Computed values

We ran r²SCAN+D3(BJ) on scheelite WSrO$_4$ [I4$_1$/a, No. 88] and found that its theoretical bandgap is 4.96 eV.